Relaxed structures from a DFT study of these cases:
- interstitial S in TiSi2 (Cmcm)
- a neutral Si vacancy in TiSi2 (Cmcm); the lowest of the inequivalent Si sites
- S trapped at a vacancy of Si in TiSi2 (Cmcm); the lowest of the inequivalent Si sites
- a neutral Ti vacancy in TiSi2 (Cmcm)
- S trapped at a vacancy of Ti in TiSi2 (Cmcm)
- S migration by the interstitial mechanism in TiSi2 (Cmcm); on the way S takes a site of Si and pushes that atom out

They can include metastable forms, forms that only their symmetry keeps from distorting, and reference structures, such as a clean host or a free molecule. Many lattices were held, and may come from another functional. Learned potentials proposed many of the starting structures, and made any amorphous part.

A supercell (1 S, 80 Si and 40 Ti atoms), relaxed in r2SCAN:
121
Lattice="-8.8213 6.7651 -7.1319 -8.8213 6.7651 7.1319 8.8213 6.7651 -7.1319" pbc="T T T"
Si -1.792 12.763 -11.565
Si -5.227 14.279 -9.876
Si -5.287 10.133 -9.819
Si -1.772 10.153 -9.789
Si 1.764 10.181 -9.799
Ti -3.525 12.122 -9.807
Ti -0.01 12.162 -9.782
Si -1.772 14.332 -9.794
Ti -7.057 14.784 -8.341
Si -5.295 12.706 -8.053
Si -5.25 16.958 -8.095
Ti -5.293 8.159 -8.031
Ti -1.778 8.167 -8.005
Ti 1.764 8.17 -8.013
Ti 5.306 8.167 -8.005
Si -7.057 10.143 -8.036
Si -3.536 10.14 -8.019
Si -0.004 10.158 -8.012
Si 3.532 10.158 -8.012
Si -1.773 12.745 -8.021
Ti -3.544 14.925 -8.025
Si -0.007 7.549 -6.24
Si 3.535 7.549 -6.24
Si -7.057 7.635 -6.242
Si -3.519 7.575 -6.241
Si 7.047 7.574 -6.241
Si -8.819 10.13 -6.24
Si -5.296 10.13 -6.24
Si -1.766 10.157 -6.24
Si 1.764 10.158 -6.24
Ti -7.058 12.097 -6.241
Ti -3.521 12.104 -6.24
Ti -0.007 12.148 -6.24
Si -8.862 14.177 -6.241
Si -5.256 14.179 -6.241
Si -1.781 14.317 -6.24
S -7.063 15.543 -6.247
Si -7.056 17.572 -6.218
Ti -8.93 18.971 -6.241
Si -0.014 5.939 -4.484
Si 3.542 5.939 -4.484
Si -7.057 6.043 -4.452
Ti -8.822 8.159 -4.45
Ti -5.293 8.16 -4.45
Ti -1.778 8.167 -4.477
Ti 1.764 8.169 -4.468
Ti 5.306 8.167 -4.477
Si -10.579 10.14 -4.461
Si -3.536 10.141 -4.461
Si -0.004 10.158 -4.469
Si 3.532 10.158 -4.468
Si -1.773 12.745 -4.459
Ti -10.572 14.925 -4.456
Ti -3.545 14.925 -4.456
Si -3.501 5.998 -4.433
Si -7.057 10.143 -4.446
Si -8.819 12.706 -4.428
Si -5.296 12.706 -4.428
Si -8.867 16.96 -4.383
Si -5.249 16.959 -4.384
Ti -7.057 14.788 -4.147
Si -3.522 3.388 -2.657
Si -0.006 3.368 -2.687
Ti 1.764 5.344 -2.707
Ti -5.283 5.397 -2.651
Ti -1.768 5.357 -2.675
Si -0.066 7.514 -2.744
Si -3.522 7.567 -2.663
Si -8.827 10.133 -2.663
Si -5.288 10.133 -2.662
Si -12.344 10.153 -2.691
Si -1.771 10.153 -2.691
Si 1.764 10.18 -2.68
Ti -10.589 12.123 -2.674
Ti -3.526 12.123 -2.674
Ti -14.105 12.161 -2.696
Ti -0.01 12.161 -2.697
Si -12.343 14.332 -2.687
Si -1.772 14.332 -2.687
Si -7.058 7.588 -2.65
Ti -7.057 12.11 -2.642
Si -8.886 14.28 -2.607
Si -5.229 14.279 -2.606
Si -0.044 10.193 -0.963
Ti 0 1.394 -0.899
Si -1.757 3.375 -0.888
Si 0.001 5.94 -0.922
Si -7.057 5.988 -0.885
Si -3.521 5.979 -0.89
Ti -8.83 8.163 -0.881
Ti -5.285 8.163 -0.882
Ti -1.751 8.159 -0.894
Si -10.596 10.146 -0.889
Si -7.057 10.144 -0.883
Si -3.519 10.146 -0.889
Si -8.835 12.706 -0.866
Si -5.28 12.705 -0.865
Si -15.879 12.8 -0.895
Si -12.322 12.763 -0.916
Si -1.792 12.763 -0.916
Si -3.528 3.392 0.892
Ti -1.774 5.338 0.891
Ti -5.287 5.383 0.892
Si -7.057 7.567 0.892
Si -3.514 7.551 0.892
Si -12.368 10.132 0.891
Si -8.831 10.142 0.891
Si -5.284 10.142 0.891
Si -1.746 10.131 0.891
Ti -10.595 12.127 0.891
Ti -7.057 12.127 0.892
Ti -3.52 12.127 0.891
Ti -14.005 12.207 0.891
Si -7.057 5.987 2.668
Si -3.521 5.979 2.673
Ti -8.83 8.163 2.665
Ti -5.285 8.163 2.665
Si -10.596 10.146 2.671
Si -7.057 10.143 2.666
Si -3.519 10.146 2.671
Si -7.058 7.585 4.435

A supercell (1 S, 80 Si and 40 Ti atoms), relaxed in r2SCAN:
121
Lattice="-8.8213 6.7651 -7.1319 -8.8213 6.7651 7.1319 8.8213 6.7651 -7.1319" pbc="T T T"
Si -1.778 12.755 -11.573
Si -5.21 14.268 -9.896
Si -5.286 10.126 -9.822
Si -1.787 10.148 -9.769
Si 1.764 10.19 -9.751
Ti -3.518 12.115 -9.811
Ti -0.012 12.161 -9.768
Si -1.767 14.324 -9.798
Ti -7.057 14.744 -8.404
Si -5.291 12.701 -8.063
Si -5.257 16.94 -8.09
Ti -5.294 8.156 -8.035
Ti -1.777 8.159 -8.009
Ti 1.764 8.165 -8.004
Ti 5.305 8.159 -8.009
Si -7.058 10.139 -8.043
Si -3.543 10.135 -8.016
Si -0.008 10.154 -7.999
Si 3.536 10.153 -7.999
Si -1.773 12.743 -8.019
Ti -3.539 14.917 -8.033
Si -7.058 7.622 -6.259
Ti -7.058 12.094 -6.25
Si -8.86 14.179 -6.253
Si -5.256 14.179 -6.253
S -7.059 15.535 -6.348
Si -0.012 7.544 -6.241
Si 3.539 7.544 -6.241
Si -3.53 7.562 -6.244
Si 7.058 7.562 -6.244
Si -8.817 10.128 -6.241
Si -5.299 10.128 -6.241
Si -1.771 10.153 -6.237
Si 1.764 10.155 -6.232
Ti -3.522 12.102 -6.242
Ti -0.009 12.144 -6.237
Si -1.782 14.314 -6.238
Ti -8.896 18.958 -6.241
Si -7.057 17.505 -5.882
Si -0.02 5.923 -4.492
Si 3.548 5.923 -4.492
Ti -8.819 8.163 -4.451
Ti -5.296 8.163 -4.451
Ti -1.79 8.163 -4.486
Ti 1.764 8.162 -4.471
Ti 5.317 8.162 -4.486
Si -10.576 10.142 -4.46
Si -3.539 10.142 -4.46
Si -0.007 10.15 -4.468
Si 3.535 10.15 -4.468
Si -1.774 12.739 -4.458
Ti -10.566 14.925 -4.458
Ti -3.549 14.925 -4.458
Si -3.516 5.99 -4.441
Si -7.058 6.099 -4.43
Si -7.058 10.146 -4.448
Si -8.813 12.712 -4.437
Si -5.302 12.711 -4.437
Si -5.226 16.952 -4.35
Si -8.889 16.952 -4.35
Ti -7.057 14.852 -4.195
Si -0.084 7.503 -2.764
Si -0.007 3.361 -2.69
Ti -1.775 5.35 -2.68
Ti 1.764 5.333 -2.718
Si -3.527 7.559 -2.666
Si -12.349 10.146 -2.687
Si -8.825 10.136 -2.662
Si -5.29 10.136 -2.662
Si -1.767 10.146 -2.687
Si 1.764 10.166 -2.676
Ti -14.109 12.15 -2.691
Ti -10.585 12.124 -2.675
Ti -3.53 12.124 -2.675
Ti -0.006 12.15 -2.692
Si -12.342 14.324 -2.686
Si -1.773 14.324 -2.686
Si -3.507 3.383 -2.638
Ti -5.282 5.395 -2.636
Si -7.058 7.612 -2.633
Ti -7.058 12.116 -2.647
Si -8.87 14.283 -2.619
Si -5.244 14.283 -2.619
Si -0.037 10.175 -0.959
Ti 0 1.391 -0.904
Si -1.751 3.37 -0.884
Si -0.002 5.936 -0.931
Si -7.057 5.99 -0.88
Si -3.521 5.977 -0.887
Ti -8.833 8.164 -0.878
Ti -5.282 8.164 -0.878
Ti -1.754 8.152 -0.902
Si -10.598 10.144 -0.89
Si -7.058 10.145 -0.881
Si -3.517 10.144 -0.89
Si -8.835 12.71 -0.871
Si -5.28 12.71 -0.871
Si -15.879 12.751 -0.89
Si -12.332 12.751 -0.915
Si -1.783 12.751 -0.915
Si -3.522 3.387 0.895
Ti -1.771 5.336 0.89
Ti -5.285 5.379 0.895
Si -3.511 7.549 0.894
Si -7.057 7.565 0.896
Si -12.377 10.128 0.887
Si -8.832 10.139 0.89
Si -5.282 10.139 0.89
Si -1.738 10.128 0.887
Ti -10.6 12.122 0.887
Ti -7.057 12.124 0.89
Ti -3.515 12.122 0.886
Ti -14.04 12.193 0.891
Si -7.057 5.979 2.668
Si -3.52 5.973 2.674
Ti -8.83 8.156 2.667
Ti -5.285 8.156 2.667
Si -10.6 10.142 2.667
Si -7.058 10.136 2.664
Si -3.515 10.142 2.667
Si -7.058 7.56 4.444

A supercell (1 S, 80 Si and 40 Ti atoms), relaxed in r2SCAN:
121
Lattice="-8.8213 6.7651 -7.1319 -8.8213 6.7651 7.1319 8.8213 6.7651 -7.1319" pbc="T T T"
Si -1.74 12.707 -11.618
Ti -3.503 12.118 -9.853
Si -5.304 14.288 -9.863
Si -1.667 14.286 -9.889
Si -5.286 10.14 -9.815
Si -1.766 10.14 -9.8
Ti 0.009 12.151 -9.802
Si 1.756 10.193 -9.749
Ti -3.423 14.929 -8.335
Ti -7.175 14.996 -8.265
Si -5.201 12.736 -8.069
Si -1.748 12.754 -8.055
Si -5.299 16.884 -8.083
Ti -5.28 8.145 -8.03
Ti -1.79 8.152 -8.002
Ti 1.752 8.161 -8.001
Ti 5.305 8.163 -8.009
Si -7.033 10.139 -8.029
Si -3.525 10.143 -8.041
Si -0.012 10.155 -8.01
Si 3.526 10.152 -7.998
Si -7.024 7.538 -6.24
Si -3.539 7.525 -6.24
Si -0.013 7.532 -6.24
Si 3.528 7.548 -6.24
Si 7.077 7.552 -6.24
Si -8.814 10.139 -6.24
Si -5.266 10.112 -6.24
Si -1.768 10.138 -6.24
Si 1.755 10.154 -6.24
Ti -6.99 12.063 -6.24
Ti -3.49 12.091 -6.24
Ti -0.024 12.142 -6.24
Si -8.889 14.339 -6.24
S -6.424 14.33 -6.241
Si -1.834 14.347 -6.24
Si -4.35 14.495 -6.24
Si -7.076 16.956 -6.24
Ti -8.803 18.915 -6.24
Si -0.01 5.941 -4.47
Si -7.035 5.967 -4.454
Si 3.525 5.95 -4.484
Ti -8.779 8.158 -4.484
Ti -1.79 8.152 -4.478
Ti 1.752 8.161 -4.478
Ti 5.304 8.163 -4.47
Si -10.567 10.15 -4.471
Si -7.033 10.139 -4.451
Si -0.012 10.155 -4.47
Si 3.526 10.152 -4.482
Ti -10.598 14.931 -4.45
Si -3.532 5.96 -4.447
Ti -5.28 8.145 -4.45
Si -3.525 10.143 -4.439
Si -8.821 12.747 -4.448
Si -5.2 12.736 -4.411
Si -1.748 12.754 -4.426
Si -8.827 16.937 -4.441
Si -5.299 16.885 -4.397
Ti -7.173 14.995 -4.216
Ti -3.423 14.929 -4.144
Si 0.015 3.38 -2.661
Ti -5.29 5.389 -2.652
Ti -1.762 5.38 -2.661
Ti 1.776 5.361 -2.679
Si -0.075 7.529 -2.734
Si -7.045 7.553 -2.672
Si -3.532 7.55 -2.671
Si -8.806 10.145 -2.687
Si -5.285 10.14 -2.665
Si -1.766 10.14 -2.68
Si -12.341 10.197 -2.733
Si 1.755 10.194 -2.732
Ti -10.583 12.146 -2.687
Ti -7.045 12.126 -2.668
Ti -14.111 12.154 -2.696
Ti 0.009 12.151 -2.678
Si -12.354 14.316 -2.677
Si -3.52 3.432 -2.615
Ti -3.503 12.118 -2.627
Si -8.895 14.295 -2.615
Si -5.304 14.288 -2.616
Si -1.667 14.286 -2.591
Ti 0.043 1.392 -0.863
Si -1.746 3.385 -0.876
Si -7.061 5.985 -0.881
Si -3.527 5.986 -0.88
Si 0 5.982 -0.9
Ti -8.828 8.164 -0.896
Ti -5.295 8.162 -0.886
Ti -1.776 8.166 -0.898
Si -7.062 10.149 -0.894
Si -3.526 10.145 -0.882
Si -10.582 10.152 -0.927
Si -0.006 10.172 -0.907
Si -15.856 12.732 -0.895
Si -12.353 12.725 -0.902
Si -8.831 12.706 -0.878
Si -5.297 12.715 -0.863
Si -1.74 12.707 -0.861
Si -3.518 3.388 0.892
Ti -5.293 5.377 0.892
Ti -1.746 5.372 0.892
Si -7.071 7.568 0.892
Si -3.53 7.566 0.892
Si -12.36 10.041 0.892
Si -8.833 10.132 0.892
Si -5.298 10.142 0.892
Si -1.755 10.145 0.892
Ti -14.097 12.086 0.892
Ti -10.599 12.101 0.892
Ti -7.065 12.124 0.892
Ti -3.524 12.131 0.892
Si -7.061 5.985 2.665
Si -3.527 5.986 2.664
Ti -8.828 8.164 2.68
Ti -5.296 8.162 2.669
Si -7.062 10.149 2.678
Si -3.526 10.145 2.666
Si -10.582 10.152 2.711
Si -7.046 7.553 4.456

A supercell (1 S, 80 Si and 40 Ti atoms), relaxed in r2SCAN:
121
Lattice="-8.8213 6.7651 -7.1319 -8.8213 6.7651 7.1319 8.8213 6.7651 -7.1319" pbc="T T T"
Si -1.793 12.741 -11.576
Si -5.319 10.125 -9.784
Si -1.832 10.15 -9.75
Si 1.813 10.158 -9.782
Ti -3.553 12.127 -9.796
Si -5.303 14.32 -9.799
Si -1.775 14.322 -9.802
Ti -0.014 12.178 -9.746
Si -5.159 16.917 -8.121
Ti -5.3 8.136 -8.02
Ti -1.766 8.16 -8.023
Ti 1.763 8.171 -8.03
Ti 5.293 8.158 -8.021
Si -7.064 10.122 -8.024
Si -3.557 10.136 -7.996
Si 3.546 10.147 -8.005
Si 0.001 10.151 -8.007
Si -5.3 12.716 -8.037
Si -1.785 12.747 -8.01
Ti -3.519 14.925 -8.032
Ti -7.046 14.974 -8.002
Si -7.074 7.527 -6.24
Si 7.05 7.525 -6.24
Si -3.514 7.564 -6.24
Si 0.004 7.56 -6.24
Si 3.512 7.56 -6.24
Si -8.815 10.108 -6.24
Si -5.309 10.113 -6.24
Si -1.766 10.145 -6.24
Si 1.768 10.152 -6.24
Ti -7.047 12.086 -6.24
Ti -3.542 12.11 -6.24
Ti -0.006 12.136 -6.24
Si -8.799 14.001 -6.24
Si -5.243 14.232 -6.24
Si -1.767 14.325 -6.24
Si -8.706 16.262 -6.24
S -6.551 16.793 -6.24
Ti -8.917 18.863 -6.24
Si -7.082 5.973 -4.45
Si -3.521 5.986 -4.461
Si 0.002 5.983 -4.461
Si 3.509 5.989 -4.455
Ti -5.3 8.136 -4.461
Ti -1.765 8.16 -4.458
Ti 1.763 8.171 -4.451
Ti 5.293 8.158 -4.459
Si -10.568 10.134 -4.469
Si -7.064 10.121 -4.456
Si -3.557 10.136 -4.484
Si 3.546 10.147 -4.475
Si 0.001 10.151 -4.474
Si -1.785 12.747 -4.47
Ti -10.579 14.956 -4.479
Ti -7.046 14.974 -4.479
Ti -8.827 8.15 -4.448
Si -8.81 12.632 -4.398
Si -5.3 12.716 -4.444
Ti -3.519 14.925 -4.449
Si -5.16 16.917 -4.359
Si -8.863 17.018 -4.155
Si 0.003 3.364 -2.676
Ti 1.768 5.349 -2.689
Ti -5.279 5.368 -2.672
Ti -1.763 5.362 -2.681
Si 0.005 7.545 -2.659
Si -7.058 7.55 -2.67
Si -3.52 7.558 -2.669
Si -12.3 10.142 -2.723
Si -8.819 10.129 -2.672
Si -5.319 10.125 -2.697
Si -1.832 10.151 -2.73
Si 1.813 10.158 -2.699
Ti -14.1 12.133 -2.676
Ti -10.584 12.127 -2.668
Ti -7.054 12.114 -2.66
Ti -3.553 12.127 -2.685
Ti -0.014 12.178 -2.734
Si -12.341 14.324 -2.679
Si -8.817 14.31 -2.69
Si -5.303 14.32 -2.682
Si -1.775 14.322 -2.678
Si -3.478 3.376 -2.626
Si -0.041 10.253 -1.193
Si 0.012 5.867 -0.95
Ti -0.005 1.385 -0.901
Si -1.746 3.369 -0.879
Si -7.044 5.98 -0.878
Si -3.519 5.982 -0.895
Ti -8.824 8.155 -0.89
Ti -5.302 8.157 -0.898
Ti -1.758 8.191 -0.87
Si -7.068 10.146 -0.892
Si -10.572 10.153 -0.895
Si -3.59 10.157 -0.941
Si -15.903 12.738 -0.898
Si -8.819 12.748 -0.888
Si -1.793 12.741 -0.905
Si -12.342 12.752 -0.887
Si -5.312 12.754 -0.893
Si -3.518 3.372 0.892
Ti -1.764 5.339 0.892
Ti -5.28 5.367 0.892
Si -7.057 7.562 0.892
Si -3.54 7.553 0.892
Si -12.294 10.14 0.892
Si -8.821 10.139 0.892
Si -5.328 10.137 0.892
Si -2.074 10.197 0.892
Ti -14.087 12.116 0.892
Ti -10.575 12.136 0.892
Ti -7.065 12.129 0.892
Ti -3.584 12.163 0.891
Si -7.044 5.98 2.662
Si -3.519 5.982 2.678
Ti -8.824 8.156 2.673
Ti -5.302 8.157 2.681
Si -7.068 10.146 2.675
Si -10.572 10.153 2.678
Si -3.59 10.157 2.724
Si -7.058 7.551 4.453

A supercell (1 S, 80 Si and 40 Ti atoms), relaxed in r2SCAN:
121
Lattice="-8.8213 6.7651 -7.1319 -8.8213 6.7651 7.1319 8.8213 6.7651 -7.1319" pbc="T T T"
Si -1.77 12.754 -11.594
Si -5.293 10.108 -9.813
Si -1.788 10.131 -9.796
Si 1.756 10.152 -9.801
Ti -3.525 12.108 -9.808
Ti -0.018 12.133 -9.804
Si -5.293 13.99 -9.8
Si -1.773 14.325 -9.811
Si -5.293 16.251 -9.703
Ti -5.293 8.155 -8.028
Ti -1.775 8.156 -8.023
Ti 1.762 8.163 -8.031
Ti 5.295 8.163 -8.031
Si -7.042 10.131 -8.023
Si -3.543 10.131 -8.023
Si -0.027 10.146 -8.045
Si 3.529 10.147 -8.049
Si -5.293 12.586 -7.966
Si -1.771 12.749 -8.024
Ti -7.034 14.965 -8.019
Ti -3.552 14.965 -8.019
S -5.293 16.785 -7.542
Si -8.788 10.137 -6.267
Si -1.798 10.137 -6.267
Si 1.715 10.156 -6.3
Ti -0.021 12.139 -6.257
Si -7.05 7.538 -6.242
Si -3.535 7.538 -6.242
Si 3.529 7.539 -6.245
Si 0.009 7.569 -6.235
Si 7.048 7.569 -6.236
Si -5.293 10.124 -6.232
Ti -7.063 12.12 -6.229
Ti -3.523 12.12 -6.229
Si -5.293 14.216 -6.21
Si -8.811 14.324 -6.244
Si -1.774 14.324 -6.244
Ti -8.824 18.892 -6.232
Si -7.15 16.9 -6.107
Si 3.528 10.206 -4.76
Si 3.529 5.867 -4.525
Si -7.06 5.979 -4.451
Si -3.526 5.98 -4.451
Si 0.005 5.989 -4.462
Ti -8.815 8.165 -4.464
Ti -5.293 8.167 -4.451
Ti -1.771 8.165 -4.464
Ti 1.785 8.194 -4.463
Ti 5.272 8.194 -4.463
Si -7.054 10.148 -4.453
Si -3.532 10.148 -4.453
Si -10.527 10.165 -4.528
Si -0.059 10.165 -4.528
Si -8.809 12.754 -4.459
Si -1.776 12.754 -4.46
Ti -10.592 14.92 -4.46
Si -5.293 12.688 -4.427
Ti -7.059 14.917 -4.444
Ti -3.527 14.917 -4.444
Si -8.871 16.915 -4.41
Si -5.293 16.903 -4.416
Ti -14.114 12.111 -2.756
Si -3.521 3.387 -2.669
Si 0.024 3.366 -2.664
Ti 1.761 5.343 -2.676
Ti -5.293 5.373 -2.676
Ti -1.746 5.368 -2.672
Si -7.061 7.562 -2.678
Si -3.524 7.562 -2.677
Si 0.008 7.559 -2.679
Si -8.804 10.145 -2.676
Si -5.293 10.137 -2.671
Si -1.782 10.145 -2.676
Si -12.031 10.236 -2.714
Si 1.446 10.236 -2.714
Ti -7.059 12.129 -2.667
Ti -3.527 12.129 -2.667
Ti -10.535 12.18 -2.678
Ti -0.05 12.18 -2.678
Si -12.353 14.308 -2.684
Si -8.818 14.327 -2.673
Si -5.293 14.307 -2.673
Si -1.768 14.327 -2.673
Ti 0.01 1.391 -0.891
Si -1.737 3.381 -0.913
Si -7.071 5.984 -0.907
Si -3.515 5.984 -0.907
Si 0.006 5.984 -0.892
Ti -8.827 8.166 -0.892
Ti -5.293 8.159 -0.897
Ti -1.758 8.166 -0.892
Si -7.057 10.146 -0.895
Si -3.528 10.146 -0.895
Si -15.868 12.74 -0.908
Si -12.361 12.741 -0.908
Si -5.293 12.733 -0.894
Si -8.815 12.758 -0.882
Si -1.771 12.758 -0.882
Si -10.558 10.165 -0.836
Si -0.028 10.165 -0.836
Si -3.48 3.391 0.832
Ti -5.293 5.407 0.837
Ti -1.744 5.374 0.875
Si -7.067 7.562 0.877
Si -3.519 7.562 0.877
Si -8.804 10.134 0.908
Si -5.293 10.129 0.88
Si -1.782 10.133 0.908
Ti -14.114 12.113 0.921
Ti -10.583 12.127 0.9
Ti -7.067 12.121 0.882
Ti -3.519 12.121 0.882
Si -12.257 10.135 1.025
Si -7.071 5.982 2.653
Si -3.515 5.982 2.653
Ti -5.293 8.148 2.657
Ti -8.815 8.155 2.672
Si -10.536 10.15 2.722
Si -7.048 10.132 2.668
Si -3.537 10.132 2.668
Si -7.054 7.543 4.448

A supercell (1 S, 80 Si and 40 Ti atoms), relaxed in r2SCAN:
121
Lattice="-8.8213 6.7651 -7.1319 -8.8213 6.7651 7.1319 8.8213 6.7651 -7.1319" pbc="T T T"
Si -1.836 12.787 -11.557
Si -5.24 14.289 -9.854
Si -5.291 10.139 -9.809
Si -1.78 10.143 -9.796
Si 1.764 10.181 -9.807
Ti -3.538 12.126 -9.799
Ti -0.007 12.154 -9.822
Si -1.767 14.342 -9.796
Ti -7.057 14.852 -8.254
Si -5.229 16.877 -8.094
Ti -5.285 8.179 -8.025
Ti -1.763 8.184 -8.009
Ti 1.764 8.171 -8.025
Ti 5.292 8.184 -8.009
Si -7.057 10.161 -8.031
Si -3.534 10.158 -8.014
Si 0.002 10.166 -8.022
Si 3.526 10.166 -8.021
Si -5.301 12.73 -8.039
Si -1.762 12.737 -8.028
Ti -3.514 14.897 -8.029
Si 0.003 7.546 -6.24
Si 3.525 7.546 -6.24
Si -3.487 7.599 -6.24
Si 7.016 7.597 -6.24
Si -7.057 7.664 -6.24
Si -8.821 10.152 -6.24
Si -5.294 10.152 -6.24
Si -1.755 10.168 -6.24
Si 1.764 10.156 -6.24
Ti -7.058 12.122 -6.24
Ti -3.53 12.131 -6.24
Ti 0.006 12.149 -6.24
Si -8.789 14.28 -6.24
Si -5.327 14.281 -6.24
Si -1.763 14.306 -6.24
Si -7.059 16.012 -6.24
S -7.056 18.067 -6.241
Ti -9.077 18.987 -6.24
Si -0.003 5.951 -4.475
Si 3.531 5.95 -4.475
Si -7.057 6.088 -4.46
Ti -8.83 8.179 -4.455
Ti -5.284 8.179 -4.455
Ti -1.763 8.184 -4.471
Ti 1.764 8.171 -4.456
Ti 5.291 8.183 -4.471
Si -10.581 10.158 -4.466
Si -3.534 10.158 -4.466
Si 0.002 10.166 -4.459
Si 3.526 10.166 -4.459
Si -1.762 12.737 -4.452
Ti -10.601 14.897 -4.45
Ti -3.514 14.897 -4.451
Si -3.457 6.023 -4.425
Si -7.057 10.161 -4.449
Si -8.814 12.729 -4.44
Si -5.301 12.73 -4.441
Si -8.886 16.876 -4.387
Si -5.229 16.877 -4.387
Ti -7.057 14.852 -4.226
Si -3.513 3.378 -2.664
Si -0.003 3.374 -2.677
Ti -5.286 5.389 -2.69
Ti -1.755 5.361 -2.667
Ti 1.764 5.354 -2.699
Si -0.053 7.524 -2.722
Si -7.057 7.619 -2.652
Si -3.526 7.577 -2.664
Si -12.334 10.143 -2.684
Si -8.824 10.139 -2.671
Si -5.291 10.139 -2.671
Si -1.78 10.143 -2.684
Si 1.764 10.181 -2.673
Ti -10.577 12.126 -2.681
Ti -3.538 12.126 -2.681
Ti -14.107 12.154 -2.659
Ti -0.007 12.154 -2.658
Si -12.348 14.342 -2.684
Si -1.767 14.342 -2.684
Ti -7.057 12.119 -2.65
Si -8.874 14.289 -2.626
Si -5.24 14.289 -2.626
Si -0.064 10.111 -0.962
Ti -0.008 1.414 -0.894
Si -1.76 3.393 -0.883
Si -7.057 5.993 -0.906
Si -3.531 5.972 -0.896
Si 0.007 5.964 -0.908
Ti -1.78 8.131 -0.898
Ti -8.821 8.161 -0.883
Ti -5.294 8.161 -0.883
Si -10.584 10.139 -0.892
Si -7.057 10.148 -0.886
Si -3.531 10.139 -0.892
Si -8.825 12.716 -0.873
Si -5.29 12.716 -0.873
Si -12.278 12.788 -0.923
Si -1.836 12.787 -0.923
Si -15.879 12.853 -0.889
Si -3.538 3.403 0.892
Ti -5.3 5.384 0.892
Ti -1.763 5.365 0.892
Si -3.53 7.541 0.892
Si -7.057 7.551 0.892
Si -12.37 10.101 0.892
Si -8.824 10.133 0.892
Si -5.291 10.133 0.892
Si -1.744 10.1 0.892
Ti -10.589 12.115 0.892
Ti -7.057 12.126 0.892
Ti -3.526 12.115 0.892
Ti -13.858 12.224 0.892
Si -7.057 5.993 2.69
Si -3.531 5.972 2.68
Ti -8.821 8.161 2.666
Ti -5.293 8.161 2.666
Si -10.584 10.139 2.675
Si -7.058 10.148 2.669
Si -3.531 10.139 2.675
Si -7.057 7.619 4.436

A supercell (1 S, 79 Si and 40 Ti atoms), relaxed in r2SCAN:
120
Lattice="-8.8213 6.7651 -7.1319 -8.8213 6.7651 7.1319 8.8213 6.7651 -7.1319" pbc="T T T"
Si -1.764 12.747 -11.587
Si -5.297 10.146 -9.806
Si -1.761 10.146 -9.806
Si 1.783 10.141 -9.806
Ti -3.529 12.132 -9.806
Ti 0.007 12.133 -9.806
Si -5.289 14.322 -9.806
Si -1.768 14.322 -9.806
Ti 5.293 8.206 -8.055
Ti -5.298 8.159 -8.027
Ti -1.759 8.159 -8.027
Ti 1.763 8.161 -8.021
Si -3.529 10.15 -8.026
Si -7.058 10.153 -8.025
Si 0.001 10.153 -8.025
Si 3.47 10.151 -7.96
Si -5.293 12.747 -8.024
Si -1.764 12.747 -8.024
Ti -7.06 14.926 -8.025
Ti -3.529 14.931 -8.018
Si -5.292 16.915 -8.025
Si -3.529 7.574 -6.256
Si -7.074 16.908 -6.258
Si -7.059 7.55 -6.239
Si 0.001 7.551 -6.239
Si 3.538 7.555 -6.247
Si 7.047 7.555 -6.247
Si -8.805 10.143 -6.222
Si -5.293 10.142 -6.245
Si -1.764 10.142 -6.245
Si 1.747 10.143 -6.222
Ti -7.053 12.132 -6.243
Ti -3.529 12.121 -6.249
Ti -0.004 12.132 -6.243
Si -8.82 14.315 -6.242
Si -5.283 14.321 -6.233
Si -1.774 14.32 -6.233
Ti -8.826 18.897 -6.237
Si -3.529 6.022 -4.478
Si 3.529 5.982 -4.455
Ti -8.819 8.161 -4.456
Ti -5.292 8.158 -4.456
Ti -1.765 8.158 -4.456
Ti 1.762 8.161 -4.455
Ti 5.293 8.165 -4.463
Si -10.587 10.15 -4.455
Si -3.529 10.148 -4.46
Si 3.53 10.15 -4.456
Si -8.817 12.742 -4.457
Si -5.286 12.727 -4.469
Si -1.771 12.727 -4.469
Ti -10.581 14.924 -4.454
Ti -7.059 14.926 -4.46
Si -8.82 16.918 -4.455
Si -5.352 16.915 -4.521
Si -7.048 5.977 -4.45
Si -0.009 5.978 -4.45
Si -7.049 10.151 -4.45
Si -0.008 10.151 -4.45
Ti -3.528 14.971 -4.425
S -3.528 3.392 -2.673
Si -0.018 3.376 -2.674
Ti -5.261 5.329 -2.675
Ti -1.797 5.329 -2.674
Ti 1.758 5.368 -2.674
Si -7.064 7.565 -2.674
Si -3.529 7.567 -2.674
Si 0.006 7.565 -2.674
Si -12.35 10.147 -2.674
Si -8.822 10.144 -2.674
Si -5.286 10.14 -2.674
Si -1.771 10.14 -2.674
Si 1.766 10.144 -2.674
Ti -14.116 12.133 -2.674
Ti -10.584 12.133 -2.674
Ti -7.05 12.131 -2.674
Ti -3.529 12.124 -2.674
Ti -0.007 12.131 -2.674
Si -12.35 14.318 -2.674
Si -8.819 14.318 -2.674
Si -5.315 14.271 -2.674
Si -1.742 14.271 -2.674
Ti 0.001 1.396 -0.889
Si -7.047 5.978 -0.899
Si -3.529 6.023 -0.87
Si -0.01 5.977 -0.899
Ti -8.819 8.161 -0.893
Ti -5.292 8.158 -0.893
Ti -1.765 8.158 -0.893
Si -10.587 10.15 -0.893
Si -3.529 10.148 -0.889
Si -7.049 10.151 -0.899
Si -0.008 10.15 -0.899
Si -15.883 12.742 -0.891
Si -12.35 12.742 -0.893
Si -8.817 12.742 -0.891
Si -5.286 12.727 -0.88
Si -1.771 12.727 -0.88
Si -1.706 3.386 -0.828
Si -3.529 3.385 0.874
Ti -5.294 5.37 0.895
Ti -1.763 5.37 0.894
Si -7.058 7.55 0.89
Si -3.529 7.574 0.907
Si -12.35 10.15 0.909
Si -8.804 10.143 0.874
Si -5.293 10.141 0.897
Si -1.764 10.141 0.897
Ti -14.116 12.135 0.889
Ti -10.584 12.135 0.889
Ti -7.052 12.132 0.895
Ti -3.529 12.121 0.901
Si -10.527 10.151 2.611
Si -7.062 5.977 2.675
Si -3.529 5.977 2.676
Ti -8.82 8.161 2.673
Ti -5.298 8.159 2.678
Si -3.529 10.15 2.677
Si -7.058 10.153 2.676
Si -7.059 7.553 4.458
